r2SCAN shifted to the HSE06 gap run on Sr2Zn(SeO3)3 (P-1) finished: n∞ = 1.82, ε∞ = 3.30, optical constant n at 589 nm = 1.85, zero-frequency electronic birefringence Δn(0) = 0.050, birefringence at a wavelength of 589 nm = 0.053, Abbe value = 40
r2SCAN+U shifted to the HSE06 gap run on Na2AgMnF8 (Cmmm) finished: n∞ = 1.60, ε∞ = 2.55, optical constant n at 589 nm = 1.64, zero-frequency electronic birefringence Δn(0) = 0.185, birefringence at a wavelength of 589 nm = 0.249, Abbe value = 12
r2SCAN shifted to the HSE06 gap run on La2Pr2O4Se3 (Amm2) finished: n∞ = 2.60, ε∞ = 6.77, optical constant n at 589 nm = 3.11, zero-frequency electronic birefringence Δn(0) = 0.949, birefringence at a wavelength of 589 nm = 1.941, absorption threshold for vertical transitions at α = 1 μm⁻¹ = 2.36 eV
r2SCAN shifted to the HSE06 gap run on Ag3SeF (P2_1/c) finished: n∞ = 2.97, ε∞ = 8.84, optical constant n at 589 nm = 3.39, zero-frequency electronic birefringence Δn(0) = 0.255, birefringence at a wavelength of 589 nm = 0.577, absorption threshold for vertical transitions at α = 1 μm⁻¹ = 0.82 eV
r2SCAN shifted to the HSE06 gap run on Cm3Re2O10 (C2/m) finished: n∞ = 2.64, ε∞ = 6.99, optical constant n at 589 nm = 2.45, zero-frequency electronic birefringence Δn(0) = 0.427, birefringence at a wavelength of 589 nm = 0.478, absorption threshold for vertical transitions at α = 1 μm⁻¹ = 1.36 eV
r2SCAN shifted to the HSE06 gap run on Ag2PuF6 (Immm) finished: n∞ = 1.71, ε∞ = 2.92, optical constant n at 589 nm = 1.76, zero-frequency electronic birefringence Δn(0) = 0.068, birefringence at a wavelength of 589 nm = 0.090, absorption threshold for vertical transitions at α = 1 μm⁻¹ = 2.77 eV
r2SCAN+rVV10 shifted to the HSE06 gap run on FrK4Cl5 (Immm) finished: n∞ = 1.56, ε∞ = 2.45, optical constant n at 589 nm = 1.58, zero-frequency electronic birefringence Δn(0) = 0.003, birefringence at a wavelength of 589 nm = 0.004, Abbe value = 49
r2SCAN shifted to the HSE06 gap run on Rb3CaPb2F9 (P-3m1) finished: n∞ = 1.57, ε∞ = 2.48, optical constant n at 589 nm = 1.60, zero-frequency electronic birefringence Δn(0) = 0.003, birefringence at a wavelength of 589 nm = 0.003, Abbe value = 35
r2SCAN shifted to the HSE06 gap run on Zn2PdF8 (C2/m) finished: n∞ = 1.80, ε∞ = 3.23, optical constant n at 589 nm = 1.86, zero-frequency electronic birefringence Δn(0) = 0.138, birefringence at a wavelength of 589 nm = 0.164, Abbe value = 17
r2SCAN shifted to the HSE06 gap run on ferroelectric RbH2PO4 finished: n∞ = 1.51, ε∞ = 2.27, optical constant n at 589 nm = 1.52, zero-frequency electronic birefringence Δn(0) = 0.040, birefringence at a wavelength of 589 nm = 0.041, Abbe value = 86; vs experimental value: RbH2PO4 (I-42d): refractive index = 1.4813 (at 500 nm, along c)
r2SCAN+rVV10 shifted to the HSE06 gap run on KCuSe (Cmcm) finished: n∞ = 2.12, ε∞ = 4.49, optical constant n at 589 nm = 2.34, zero-frequency electronic birefringence Δn(0) = 0.524, birefringence at a wavelength of 589 nm = 0.886, absorption threshold for vertical transitions at α = 1 μm⁻¹ = 2.62 eV
r2SCAN shifted to the HSE06 gap run on BaRu2O6 (P-31m) finished: n∞ = 2.50, ε∞ = 6.25, optical constant n at 589 nm = 2.88, zero-frequency electronic birefringence Δn(0) = 0.468, birefringence at a wavelength of 589 nm = 0.731, absorption threshold for vertical transitions at α = 1 μm⁻¹ = 2.36 eV
r2SCAN+rVV10 shifted to the HSE06 gap run on InPSe3S (P1) finished: n∞ = 2.55, ε∞ = 6.50, optical constant n at 589 nm = 2.75, zero-frequency electronic birefringence Δn(0) = 0.101, birefringence at a wavelength of 589 nm = 0.106, absorption threshold for vertical transitions at α = 1 μm⁻¹ = 2.97 eV
r2SCAN+rVV10 shifted to the HSE06 gap run on CsCaSb (P4/nmm) finished: n∞ = 2.44, ε∞ = 5.94, optical constant n at 589 nm = 2.82, zero-frequency electronic birefringence Δn(0) = 0.008, birefringence at a wavelength of 589 nm = 0.037, absorption threshold for vertical transitions at α = 1 μm⁻¹ = 2.55 eV
r2SCAN+rVV10 shifted to the HSE06 gap run on K3LiMg2Cl8 (P-3m1) finished: n∞ = 1.59, ε∞ = 2.53, optical constant n at 589 nm = 1.61, zero-frequency electronic birefringence Δn(0) = 0.016, birefringence at a wavelength of 589 nm = 0.016, Abbe value = 50
r2SCAN shifted to the HSE06 gap run on CeZrN2Te (P2_1/m) finished: n∞ = 3.26, ε∞ = 10.6, optical constant n at 589 nm = 3.80, zero-frequency electronic birefringence Δn(0) = 0.343, birefringence at a wavelength of 589 nm = 0.493, absorption threshold for vertical transitions at α = 1 μm⁻¹ = 1.19 eV
r2SCAN+rVV10 shifted to the HSE06 gap run on Cs3Nb2Cl9 (P6_3/mmc) finished: n∞ = 2.13, ε∞ = 4.53, optical constant n at 589 nm = 1.79, zero-frequency electronic birefringence Δn(0) = 0.646, birefringence at a wavelength of 589 nm = 0.324, absorption threshold for vertical transitions at α = 1 μm⁻¹ = 1.33 eV
r2SCAN+rVV10 shifted to the HSE06 gap run on Au2SiS3 (Cmc2_1) finished: n∞ = 2.59, ε∞ = 6.70, optical constant n at 589 nm = 2.80, zero-frequency electronic birefringence Δn(0) = 0.257, birefringence at a wavelength of 589 nm = 0.269, absorption threshold for vertical transitions at α = 1 μm⁻¹ = 2.38 eV
r2SCAN+rVV10 shifted to the HSE06 gap run on BaAu2GeTe2S2 (C2) finished: n∞ = 2.85, ε∞ = 8.13, optical constant n at 589 nm = 3.33, zero-frequency electronic birefringence Δn(0) = 0.285, birefringence at a wavelength of 589 nm = 0.423, absorption threshold for vertical transitions at α = 1 μm⁻¹ = 1.51 eV
r2SCAN+rVV10 shifted to the HSE06 gap run on Li(NH3)2NH2 (C222_1) finished: n∞ = 1.57, ε∞ = 2.46, optical constant n at 589 nm = 1.59, zero-frequency electronic birefringence Δn(0) = 0.048, birefringence at a wavelength of 589 nm = 0.059, Abbe value = 42
r2SCAN+U shifted to the HSE06 gap run on SrMn(PO4)2 (P-3) finished: n∞ = 1.93, ε∞ = 3.74, optical constant n at 589 nm = 2.02, zero-frequency electronic birefringence Δn(0) = 0.043, birefringence at a wavelength of 589 nm = 0.052, Abbe value = 14
r2SCAN+rVV10 shifted to the HSE06 gap run on K2TlAs (P21/m) finished: n∞ = 3.02, ε∞ = 9.12, optical constant n at 589 nm = 2.66, zero-frequency electronic birefringence Δn(0) = 0.854, birefringence at a wavelength of 589 nm = 0.499, absorption threshold for vertical transitions at α = 1 μm⁻¹ = 0.95 eV
r2SCAN+rVV10 shifted to the HSE06 gap run on NaSnP (P3m1) finished: n∞ = 3.07, ε∞ = 9.41, optical constant n at 589 nm = 3.96, zero-frequency electronic birefringence Δn(0) = 0.391, birefringence at a wavelength of 589 nm = 0.421, absorption threshold for vertical transitions at α = 1 μm⁻¹ = 2.09 eV
r2SCAN shifted to the HSE06 gap run on NaH2As3O9 (P-1) finished: n∞ = 1.70, ε∞ = 2.88, optical constant n at 589 nm = 1.72, zero-frequency electronic birefringence Δn(0) = 0.028, birefringence at a wavelength of 589 nm = 0.029, Abbe value = 50
r2SCAN+rVV10 shifted to the HSE06 gap run on CmI2Br (C2/m) finished: n∞ = 1.99, ε∞ = 3.94, optical constant n at 589 nm = 2.05, zero-frequency electronic birefringence Δn(0) = 0.071, birefringence at a wavelength of 589 nm = 0.086, Abbe value = 21
r2SCAN+rVV10 shifted to the HSE06 gap run on CsAlP2SeS6 (C2) finished: n∞ = 2.21, ε∞ = 4.87, optical constant n at 589 nm = 2.30, zero-frequency electronic birefringence Δn(0) = 0.189, birefringence at a wavelength of 589 nm = 0.242, Abbe value = 16
r2SCAN+rVV10 shifted to the HSE06 gap run on SrCa2Po3 (Immm) finished: n∞ = 2.63, ε∞ = 6.89, optical constant n at 589 nm = 2.96, zero-frequency electronic birefringence Δn(0) = 0.001, birefringence at a wavelength of 589 nm = 0.003, absorption threshold for vertical transitions at α = 1 μm⁻¹ = 2.46 eV
r2SCAN shifted to the HSE06 gap run on Na2CuGaF7 (C2/c) finished: n∞ = 1.40, ε∞ = 1.97, optical constant n at 589 nm = 1.41, zero-frequency electronic birefringence Δn(0) = 0.025, birefringence at a wavelength of 589 nm = 0.027, Abbe value = 76
r2SCAN shifted to the HSE06 gap run on LiBa4Pu3O12 (C2/m) finished: n∞ = 2.05, ε∞ = 4.21, optical constant n at 589 nm = 2.11, zero-frequency electronic birefringence Δn(0) = 0.053, birefringence at a wavelength of 589 nm = 0.091, absorption threshold for vertical transitions at α = 1 μm⁻¹ = 3.01 eV
r2SCAN+rVV10 shifted to the HSE06 gap run on BiIn2Se4 (P4/nnc) finished: n∞ = 2.86, ε∞ = 8.19, optical constant n at 589 nm = 3.24, zero-frequency electronic birefringence Δn(0) = 0.076, birefringence at a wavelength of 589 nm = 0.132, absorption threshold for vertical transitions at α = 1 μm⁻¹ = 2.61 eV
r2SCAN shifted to the HSE06 gap run on Mg2GaVN4 (Pmn2_1) finished: n∞ = 2.35, ε∞ = 5.52, optical constant n at 589 nm = 2.46, zero-frequency electronic birefringence Δn(0) = 0.094, birefringence at a wavelength of 589 nm = 0.115, Abbe value = 17
r2SCAN+rVV10 shifted to the HSE06 gap run on Cs2BaCd2S4 (C2/m) finished: n∞ = 2.09, ε∞ = 4.37, optical constant n at 589 nm = 2.19, zero-frequency electronic birefringence Δn(0) = 0.049, birefringence at a wavelength of 589 nm = 0.054, Abbe value = 14